Q: What does r2SCAN-D4/SMD//B3LYP-D4 with no outer waters and a literature proton hydration energy give for the aqueous half-reaction [Cu(S2O3)(H2O)3] + e⁻ ⇌ [Cu(S2O3)(H2O)3]⁻ (ligand, in any protonation state: thiosulfate) (remark: the same calculation in ωB97M-V/SMD missed its lab check; the method's mean absolute error on like measurements is 0.26 V)?
A: The standard reduction potential vs. SHE is 0.16 V.

Q: What does PBE0-D3(BJ) give for the gas-phase reaction Fe(triaz)3 → Fe(triaz)2 + triaz (triaz: 1,3-diisopropyltriazenido) (remark: not checked against measurements; the functionals disagree widely; a ground state's spin is unsure)?
A: The bond dissociation enthalpy, ΔH_298 is 157.2 kJ mol⁻¹ and the ΔS_rxn at 298 K and 1 bar is 309 J/(mol K).